Calculated properties

Within GGA-PBEsol, AlLi7 (P-1, #2) is found to have an electronic DOS in a window of about ±0.2 eV centered on the Fermi energy of 0.394 states/eV per atom.
MgAu2Ga (Fm-3m) was studied in GW (G0W0 from PBEsol), where its electronic DOS in a window of about ±0.2 eV centered on the Fermi energy equals 0.262 states/eV per atom and its average vF equals 12.28 10⁵ m/s.
When MnNi2Ga (Fm-3m) is measured, the ordered moment is 3.05 μB (for Mn, 220 K, powder neutron diffraction). MnNi2Ga (P4/mmm) was studied in r²SCAN (remark: doubtful: it relaxed to a cell whose proportions differ from the given one's by over 8%), where its electronic DOS in a window of about ±0.2 eV centered on the Fermi energy equals 0.339 states/eV per atom, its average vF equals 5.617 10⁵ m/s, its spin polarisation near the Fermi level equals -20.92 %, its largest local magnetic moment (spin contribution) equals 3.747 μ_B and its element-resolved orbital moment for the most magnetic element equals 0.011 μ_B.
La3Mg4Lu (P4/mmm) (+1.5% biaxial strain in the (001) plane) was studied in rev-vdW-DF2, where its electronic DOS in a window of about ±0.2 eV centered on the Fermi energy equals 1.075 states/eV per atom.
B11 AuTi (+2% biaxial strain in the (001) plane) was studied in rSCAN, where its electronic DOS in a window of about ±0.2 eV centered on the Fermi energy equals 0.527 states/eV per atom, its average vF equals 3.984 10⁵ m/s, its strain-induced change in total energy equals 7.349 meV per atom and its average in-plane stress (tensile positive) equals 3.678 GPa.
Within HSEsol, AuCo3Ca2 (R-3m, #166) is found to have an electronic DOS in a window of about ±0.2 eV centered on the Fermi energy of 0.184 states/eV per atom, a spin polarisation near the Fermi level of 22.12 % and a largest local magnetic moment (spin contribution) of 1.880 μ_B.
Within GGA-PBEsol, ordered Ta0.6Nb0.4C (Immm, #71) (+1.5% biaxial strain in the (010) plane) is found to have an electronic DOS in a window of about ±0.2 eV centered on the Fermi energy of 0.344 states/eV per atom, a strain-induced change in total energy of 12.69 meV per atom and an average in-plane stress (tensile positive) of 11.77 GPa.
AuPt5 (Cmmm, #65) was studied in WC, where its electronic DOS in a window of about ±0.2 eV centered on the Fermi energy equals 1.386 states/eV per atom.
BiPtTlO6 (P312, #149) (-0.8% biaxial strain in the (10-10) plane) was studied in r²SCAN, where its electronic DOS in a window of about ±0.2 eV centered on the Fermi energy equals 0.137 states/eV per atom, its strain-induced change in total energy equals 1.223 meV per atom and its average in-plane stress (tensile positive) equals -1.569 GPa.
Within MS-PBEl, Pt5Pd (C2/m, #12) is found to have an electronic DOS in a window of about ±0.2 eV centered on the Fermi energy of 1.734 states/eV per atom.
Within LAK, Al3AgTi (P3m1, #156) (at 5 GPa) is found to have an electronic DOS in a window of about ±0.2 eV centered on the Fermi energy of 0.541 states/eV per atom.
Cu2Au3 (R-3m, #166) (on the lattice of Pt3Cu2) was studied in HSE12, where its electronic DOS in a window of about ±0.2 eV centered on the Fermi energy equals 0.209 states/eV per atom.
Within GGA-PBEsol, Al4N2AsSb (Pmm2, #25) is found to have an electronic DOS in a window of about ±0.2 eV centered on the Fermi energy of 0.222 states/eV per atom.
Cd3PdPt2LaCa2 (Amm2, #38) was studied in optPBE-vdW, where its electronic DOS in a window of about ±0.2 eV centered on the Fermi energy equals 0.500 states/eV per atom.
Within HSE, Co2W (C2/m, #12) (at 3 GPa) is found to have an electronic DOS in a window of about ±0.2 eV centered on the Fermi energy of 0.583 states/eV per atom.
Within revTPSS, Nb2SiC (P6_3/mmc, #194) (+2% biaxial strain in the (0001) plane) is found to have an electronic DOS in a window of about ±0.2 eV centered on the Fermi energy of 0.332 states/eV per atom.